Nb3Pd (Cmmm) by SCAN+rVV10 -> density of electronic states g(E) within roughly 0.4 eV on either side of the Fermi level 0.862 states/eV per atom
Mo3TiSi2C6 (P3m1, no. 156), -0.75% uniaxial strain along [0001] by r²SCAN+rVV10 -> density of electronic states g(E) within roughly 0.4 eV on either side of the Fermi level 0.417 states/eV per atom
La2Zn2GeIn (Amm2, no. 38) by HSE12s -> density of electronic states g(E) within roughly 0.4 eV on either side of the Fermi level 0.545 states/eV per atom
HfWTiN3 (P-3m1) by r²SCAN+D3(BJ) -> density of electronic states g(E) within roughly 0.4 eV on either side of the Fermi level 0.435 states/eV per atom
ordered MgMnSi0.75Ge0.25 (I4mm, no. 107), +1% uniaxial strain along [110] by HISS (remark: not the ground state) -> density of electronic states g(E) within roughly 0.4 eV on either side of the Fermi level 0.235 states/eV per atom, spin polarization near the Fermi level -16.63 %, largest atomic spin magnetic moment 4.354 μB
ZrLaGe (Fmmm, no. 69) by optB88-vdW -> density of electronic states g(E) within roughly 0.4 eV on either side of the Fermi level 1.274 states/eV per atom
Ga4Ag4Sc3Zr (C2/m, no. 12) by r2SCAN -> density of electronic states g(E) within roughly 0.4 eV on either side of the Fermi level 0.621 states/eV per atom, ω_max(Γ) of the simulation cell 249.5 1/cm, ScAgGa–ZrAgGa mixing energy (P63/mmc endmembers as reference) 1.710 meV/atom
Tl2O2FI (Pmm2, no. 25) by rVV10 -> density of electronic states g(E) within roughly 0.4 eV on either side of the Fermi level 0.177 states/eV per atom, ω_max(Γ) of the simulation cell 512.2 1/cm